When initially bare rutile GeO2(110), after replacing 1.9 O per nm² by 2 Cl each (1.07 nm² cell) is calculated with r2SCAN+rVV10 (remark: sensitive to the slab's thickness), the highest occupied state of the slab's upper half relative to the vacuum level is -7.99 eV and the lowest empty level of the top half of the slab, measured from vacuum is -5.34 eV.
We ran HSE06//r2SCAN+rVV10 on initially bare MgO (100) (8.5 nm⁻² O → S) (1.41 nm^2 surface supercell) (remark: a rebuilt layer, which a real surface needn't reach) and found that its highest occupied state of the slab's upper half relative to the vacuum level is -6.81 eV and its lowest empty level of the top half of the slab, measured from vacuum is -2.81 eV.